DFT results

## ordered Sn0.5Si0.5Ge4C (Cm)
AM05 results
remark: doubtful: the cell and its end members may not have kept one structure
enthalpy of mixing ΔH_mix from the Cm end members SnGe4C and SiGe4C: -58.51 meV per atom